{"compound": "bilayer of WSSe (S-W-Se from the bottom) sliding from AbA BcB to AbA CaC stacking", "system": "stacking listed bottom to top, anions in uppercase", "method": "r²SCAN+rVV10", "remark": "not checked against measurements", "magnitude of the electrostatic potential step across a lone WSSe layer on this lattice [V]": 0.716, "change in the electrostatic potential offset (upper vacuum plateau minus lower) [mV]": 102.7, "out-of-plane 2D switchable polarisation (magnitude of ΔPz/2) [pC/m]": 0.455, "interlayer binding energy (in AbA BcB stacking) [meV/Å²]": 21.80, "sliding barrier (out of AbA BcB stacking) [meV per unit cell]": 16.80, "sliding barrier per area (out of AbA BcB stacking) [meV/Å²]": 1.851}